First-principles data

1. Mg2Al [P63/mmc]: r2SCAN+rVV10 atomic volume 20.1 Å³/atom
2. trigonal In2B4As3Bi3 [P3m1], with the lattice vectors of In2B4As3Sb3: PET-OMAD-S (machine-learned potential) (remark: without LO-TO splitting) highest Γ-point phonon frequency 659 cm^-1
3. cubic CaHe2TiF6 [Fm-3m], with the lattice vectors of CaHe2ZrF6: r2SCAN meta-GGA static dielectric constant κ 8.1
4. rhombohedral Sn5Ge2Si3 [R3m], external pressure of 1 GPa: rev-vdW-DF2 density of states N(E) averaged over approximately E_F ± 0.2 eV 0.174 states/eV per atom